## Ca3Ni8In [R3m], neutral Ni vacancy (site 1 of 4), 36-atom cell, from the pure elements
rMS-RPBEl results
remark: doubtful: it includes the strain energy of another functional's geometry
E_form: 1.21 eV